| Compound | Space group | Functional | Result |
|---|---|---|---|
| RbV2MoO8 | P-1 | r2SCAN+U | volume per atom 17.1 Å³/atom |
| Au₃MnZn | No. 11 | r2SCAN | absolute value of the spin moment μS at the Mn site (SOC included) 4.17 μB |
| AlAs₂BaLi | No. 12 | HSE06 | theoretical smallest direct gap 1.39 eV; theoretical band-gap energy (incl. SOC) 1.23 eV |
| C₂H₇O₈PSr | No. 14 | r2SCAN+rVV10 | formation enthalpy -1.50 eV/atom |
| CaPtSbO6 | P-31c | r2SCAN | G 50.4 GPa; E 132 GPa; negative ratio of transverse to axial strain 0.30; ρ_calc 6.36 g cm⁻³; bulk modulus B 98.0 GPa; A^U 0.82 |
| HfMgP₄Sc₂ | No. 10 | r2SCAN | real part of the relative permittivity at 633 nm 9.8; ε″(633 nm) 14 |
| CuPd₂S₄ | No. 227 | r2SCAN | bulk modulus K 104 GPa |
| MnRh₆Sn | No. 123 | r2SCAN | G 96.4 GPa; E 253 GPa; negative ratio of transverse to axial strain 0.31; ρ_calc 11.4 g cm⁻³; bulk modulus B 223 GPa; A^U 0.67 |
| C₄H₈AgFN₈ | No. 2 | r2SCAN+rVV10 | electron density-of-states effective mass 3.0 mₑ; effective density of states at the conduction band edge at 300 K 1.3e+20 cm⁻³; spacing of the two lowest CBs 0.31 eV; mh 4.1 mₑ; mdh* 3.8 mₑ; Nv at 300 K 1.9e+20 cm⁻³ |
| Eu₂O₈P₂Sr | No. 166 | r2SCAN | magnetic moment per atom 1.08 μB/atom |
| In₃Y₅ | No. 140 | r2SCAN | μ_0M_s 0.055 T; spin polarisation P(EF) 53 % |
| C₂ClN₂NiRb | No. 139 | r2SCAN | electron effective mass in the ab plane 25 mₑ; electron effective mass me* along the c direction 2.8 mₑ |